Simulation summary

α-cristobalite SiO2(101) with 4.9 single silanols per nm², O atom (in C10H25HfN2O; bonded to C and Hf; accepting an H bond from O) of the adsorbed product of the step O-Hf(NEtMe)3* + tBuOH → O-Hf(NEtMe)2(OtBu)* + HNEtMe (earlier: Hf(NEtMe)4 binds at O-H and loses NEtMe as HNEtMe), coverage 0.61 per nm² by r2SCAN on r2SCAN+rVV10 geometries (remark: the product may have lower forms) → ground-state q_Bader(O) -1.22 e, net Bader charge of the core-ionized oxygen atom, core-hole charge included -0.72 e, adsorbate's uptake of Bader electrons in response to core ionisation (overstates the charge transfer) 0.13
hydroxylated α-Al2O3(0001) (15.3 bridging OH/nm²), surface O atom (bonded to H and 2 Al, and to Al of the adsorbate; donating 2 H bonds to O; 0.2 Å above the adsorbate-free surface's top heavy atom) beside intact adsorbed AlMe3, θ = 0.73 nm⁻² by r2SCAN on r2SCAN+rVV10 geometries → ground-state q_Bader(O) -1.56 e, net Bader charge of the core-ionized oxygen atom, core-hole charge included -1.00 e
β-Si3N4(0001) with 6.0 Si-H and 6.0 NH per nm², O atom (in OH; bonded to H, and to Si of the surface; donating an H bond to N) of reacted atomic O (turned into OH (with H from the slab, on Si)), θ = 0.67 nm⁻² by r2SCAN on r2SCAN+rVV10 geometries (remark: other products may be lower) → ground-state q_Bader(O) -1.48 e, net Bader charge of the core-ionized oxygen atom, core-hole charge included -0.88 e, adsorbate's uptake of Bader electrons in response to core ionisation (overstates the charge transfer) 0.24
monoclinic HfO2 (P21/c), S on O's site next to a vacancy of O, charge +2, on the O site with 3 Hf at 2.04 to 2.14 Å by DFT (r2SCAN) → QTAIM charge of a single O atom 3.1 Å away from the defect centre -1.28 e, QTAIM charge of a single O atom 3.2 Å away from the defect centre -1.28 e, q_Bader(O) averaged over 2 atoms 3.6 Å from the defect center -1.32 e, QTAIM charge of a single Hf atom 3.6 Å away from the defect centre 2.62 e, q_Bader(O) averaged over 2 atoms 3.7 Å from the defect center -1.31 e, QTAIM charge of a single O atom 3.9 Å away from the defect centre -1.33 e
clean RuAl(110), O atom (in CHO2; bonded to H and C) of reacted HCOOH (split into CHO2 (on Al and Ru) and H (on Ru)), θ = 1.00 nm⁻² by r2SCAN on r2SCAN+rVV10 geometries (remark: other products may be lower) → ground-state q_Bader(O) -1.21 e, net Bader charge of the core-ionized oxygen atom, core-hole charge included -0.85 e, adsorbate's uptake of Bader electrons in response to core ionisation (overstates the charge transfer) 0.69
monoclinic IGZO (InGaZnO4) (P2/m), In_i defect, Ga and Zn ordered in rows, charge +3, on the In site with 6 O at 2.17 to 2.23 Å, atom: O with 2 Ga at 1.90 to 1.91 Å, 1 In at 2.05 Å and 1 Zn at 2.45 Å, 2.0 Å from the defect by DFT (r2SCAN) → O Bader charge q (ground state) -1.29 e, shift in the QTAIM atomic charge of O from its value in the defect-free crystal 0.01 e
(110) surface of GaAs with one OH group bound to each outermost gallium atom and one hydrogen atom to each outermost arsenic atom, surface O atom (bonded to Ga, and to Mo of the adsorbate; 0.1 Å below the adsorbate-free surface's top heavy atom) beside the adsorbed product of the step O-H* + MoO2Cl2 → O-MoO2Cl* + HCl, θ = 0.74 nm⁻² by r2SCAN on r2SCAN+rVV10 geometries (remark: the surface is metastable, as it has a lower form; the product may have lower forms) → ground-state q_Bader(O) -1.10 e, net Bader charge of the core-ionized oxygen atom, core-hole charge included -0.70 e
monoclinic ZrO2 (P21/c), C on O's site next to F on O's site, charge -1, on the O site with 4 Zr at 2.15 to 2.27 Å and the O site with 3 Zr at 2.05 to 2.16 Å by DFT (r2SCAN) → q_Bader(O) averaged over 3 atoms 3.1 Å from the defect center -1.31 e, QTAIM charge of a single Zr atom 3.1 Å away from the defect centre 2.51 e, QTAIM charge of a single Zr atom 3.3 Å away from the defect centre 2.66 e, QTAIM charge of a single O atom 3.3 Å away from the defect centre -1.35 e, QTAIM charge of a single O atom 4.0 Å away from the defect centre -1.36 e, QTAIM charge of a single O atom 4.6 Å away from the defect centre -1.31 e
clean W(110), O atom (in OH; bonded to H, and to 3 W of the surface; one of 2 alike) of reacted H2O2 (split into 2 × OH (on W)), θ = 0.88 nm⁻² by r2SCAN on r2SCAN+rVV10 geometries (remark: other products may be lower) → ground-state q_Bader(O) -1.34 e, net Bader charge of the core-ionized oxygen atom, core-hole charge included -0.93 e, adsorbate's uptake of Bader electrons in response to core ionisation (overstates the charge transfer) 0.48
c-indium oxide, V_O defect, charge +2, atom: O with 4 In at 2.13 to 2.33 Å, 2.6 Å from the defect by DFT (r2SCAN) → O Bader charge q (ground state) -1.26 e, shift in the QTAIM atomic charge of O from its value in the defect-free crystal 0.03 e
Ru(0001)-p(2×2)-O (θ = 1/4, hcp sites), surface O atom (bonded to Ru, and to Si of the adsorbate; 0.8 Å above the adsorbate-free surface's top heavy atom) beside reacted SiH2I2 (split into HISi (on O and Ru), H (on Ru) and I (on Ru)), θ = 0.99 nm⁻² by r2SCAN on r2SCAN+rVV10 geometries (remark: other products may be lower) → ground-state q_Bader(O) -1.33 e, net Bader charge of the core-ionized oxygen atom, core-hole charge included -0.86 e
beta-gallium oxide, V_Ga defect, charge -3, on the Ga site with 4 O at 1.84 to 1.87 Å, atom: O with 3 Ga at 1.89 to 1.94 Å, 2.0 Å from the defect by DFT (r2SCAN) → O Bader charge q (ground state) -1.27 e, shift in the QTAIM atomic charge of O from its value in the defect-free crystal 0.04 e